Calculated properties

crystal & space group & case & method & remark & result \\
\hline
Si40O70 model of amorphous SiOₓ with x = 1.75 & - & reaction Si-O + H2 → Si-H + H-O of one molecule with one Si-O bond, attack on Si bonded to 4 O, cleaving one typical 1.62 Å bond to O that bridges 2 Si at 125° & rev-vdW-DF2 on r2SCAN+rVV10 geometries & not checked against measurements; the glass is a bond-switching model & pre-reaction complex (PRC) formation energy from the free gas molecule and the empty glass host 0.51 eV \\
otherwise adsorbate-free GaP(110) & - & reaction Ga(CH3)2* → GaCH3* + CH3* (decomposition of an adsorbed fragment; the group's CH3 moves to a surface Ga atom that is bonded to its site, and its Ga atom bonds to a surface Ga atom that is bonded to its site) at two bonded surface atoms (Ga-CH3 and P-Ga(CH3)2), simulation box cross-sectional area: 1.25 nm2 & r2SCAN+rVV10 & its k-points omit Γ, so the gap may be too wide & highest occupied level of the slab relative to the vacuum level before the reaction -5.27 eV; E_LUMO − E_vac of the slab before reaction -3.36 eV \\
(110) surface of diamond covered with hydrogen except at the reaction site & - & reaction SiH2(g) → SiH2* (addition to dangling bonds; one Si atom bonds to the bare site) at a bare C atom, co-adsorbed H on an adjacent C, slab supercell with 1.07 nm² surface area per side & r2SCAN+rVV10 & this method missed its lab check on barriers; no saddle was found & activation barrier relative to the start of the reaction pathway 0.00 eV \\
SiMe3(NHSiMe3) adsorbed on hydroxylated monoclinic HfO2(001), with 7.6 bridging OH per nm² & - & coverage 0.95 per nm², intact & r2SCAN+rVV10 & not checked against measurements & E_ads (negative for stable adsorption) -1.03 eV \\
gas-phase CH3CH2I activation by Ru(CH2CHCH2)2 through oxidative addition to yield Ru(CH2CHCH2)2(C2H5)I & - & - & ωB97X-D3(BJ) & - & activation entropy at 298 K and 1 bar relative to the separated reactants on the singlet surface -197.7 J/(mol K); ΔE_ZPE (singlet TS minus separated reactants) 5.8 kJ/mol \\
ordered Hf0.5Zr0.5O2 & #7 & H_i-W_Hf pair, polar orthorhombic phase, Hf and Zr in alternate (001) planes, charge 0, C1 symmetry, local vibrational mode: the 2nd highest of 3 & r2SCAN & - & harmonic frequency 1279 cm⁻¹; harmonic frequency with the defect's H replaced by D 934 cm⁻¹ \\
GeTe & R3m & polar rhombohedral structure, in shear on (11-20) along [-1101], other stresses relaxed & RPBE & - & Cauchy shear stress at 1.4% shear strain 0.33 GPa; Cauchy shear stress at 3.5% shear strain 0.79 GPa; Cauchy shear stress at 5.2% shear strain 1.08 GPa; Cauchy shear stress at 6.1% shear strain 1.18 GPa \\
amorphous indium zinc oxide with an atomic In:Zn ratio of 1:1 & - & O atom (bonded to 1 In and 3 Zn at 1.93 to 2.29 Å), undefected host, quenched structure no. 5 & r2SCAN with semicore states & such values missed their lab check; a learned potential made the glass & NQCC C_Q for ¹⁷O -2.65 MHz \\
an extra Bi atom in porous organosilicate glass (SiCOH) with two methyl groups to three Si & - & charge 0, mean over cells & r2SCAN+rVV10 on r2SCAN geometries & not checked against measurements; the glass is a bond-switching model & barrier to diffuse 10 Å from its lowest-energy site 0.16 eV \\
hydroxylated wurtzite ZnO(0001), with 5.6 bridging OH per nm² & - & band of the Mo-O stretch of OH bonded to Mo and Zn (mixed with the skeletal bend at Zn bonded to four O; one mode per cell) at the reacting site after the step O-H* + MoO2Cl2 → O-MoO2Cl* + HCl, 1.1 nm² cell & PBEsol & the slab has an unscreened polarization field; the product may have lower forms & average bond length for the stretching mode 2.042 angstrom \\
the aqueous cleavage of the Si-N bond of SiF3-NHSi(NH2)3 (a cluster model of silicon nitride) by HF with H3O⁺ & - & 3 further explicit waters, etchant at 1 mol/L, its parts already together, associative path & ωB97M-V/SMD//B3LYP-D4 & this method missed its lab check & Gibbs free energy change for forming the third intermediate (adduct) from the isolated reactants at 25 °C -93.3 kJ/mol; ΔG(INT4) vs. separated reactants (adduct, 25 °C) -83.4 kJ/mol; free-energy difference at 25 °C (fifth transition state, with Si–N cleavage, minus separated reactants) -75.0 kJ/mol; Gibbs free energy of the product complex relative to the separated reactants at 25 °C -101.1 kJ/mol \\
reaction Ru(chd)(CO)3* → Ru(cyclo[CH2CHCHCHCHCH])(CO)3* + H* on Al-terminated RuAl(100) precovered with 14.9 Al per nm² & - & 1.61 nm² cell, chd: 1,3-cyclohexadiene & harmonic transition-state theory on rev-vdW-DF2 & this method missed its lab check on clean surfaces' barriers; the surface itself rearranges; the layer is metastable; may be too fast, as any rise to the separated fragments isn't counted & log10 k_fwd (s⁻¹) at 200 °C -2.1; log10 k_fwd (s⁻¹) at 300 °C 0.7; log10 k_fwd (s⁻¹) at 400 °C 2.6 \\